First-principles data

Calculations on an isolated Ag adatom on Mg(0001) with RPBE (remark: the same calculation in r2SCAN+rVV10 missed its lab check on metal adatoms) yield an energy change on adsorbing an isolated atom on the surface (negative if bound) of -1.820 eV. With PBEsol, we obtain for an isolated Zn adatom on Pd(100) (remark: the same calculation in r2SCAN+rVV10 missed its lab check on metal adatoms) an energy change on adsorbing an isolated atom on the surface (negative if bound) of -2.718 eV. With PBEsol, we obtain for an isolated gold adatom supported on monolayer hexagonal BN (remark: the same calculation in r2SCAN+rVV10 missed its lab check on metal adatoms) an energy change on adsorbing an isolated atom on the surface (negative if bound) of -0.407 eV. With PBEsol, we obtain for a V adatom on Ir(111) (remark: the same calculation in r2SCAN+rVV10 missed its lab check on metal adatoms) an energy change on adsorbing an isolated atom on the surface (negative if bound) of -6.076 eV. With PBEsol, we obtain for one tantalum atom adsorbed on a 1T-phase HfS2 monolayer (remark: the same calculation in r2SCAN+rVV10 missed its lab check on metal adatoms) an energy change on adsorbing an isolated atom on the surface (negative if bound) of -6.349 eV. Calculations on an isolated Cr adatom on Pt(111) with PBEsol (remark: the same calculation in r2SCAN+rVV10 missed its lab check on metal adatoms) yield an energy change on adsorbing an isolated atom on the surface (negative if bound) of -3.829 eV. With rev-vdW-DF2, we obtain for a single Bi adatom on bare TaC(100) (remark: the same calculation in r2SCAN+rVV10 missed its lab check on metal adatoms) an energy change on adsorbing an isolated atom on the surface (negative if bound) of -3.043 eV. With RPBE, we obtain for a single Al adatom on Al(111) with Pd in a quarter of its top layer (remark: the same calculation in r2SCAN+rVV10 missed its lab check on metal adatoms; the added element's arrangement is assumed) an energy change on adsorbing an isolated atom on the surface (negative if bound) of -2.823 eV.